Simulation summary

Experimentally, OsS2 (Pa-3) has a cohesive energy of 5.11 eV per atom (heats of formation).
Q: What does DFT-r2SCAN give for pyrite-type osmium disulfide (space group Pa-3)?
A: The cohesive energy is 5.17 eV per atom.

Task: estimate the r²SCAN+rVV10 result for CsOs2O6 (space group Fd-3m).
Answer: cohesive energy 5.29 eV per atom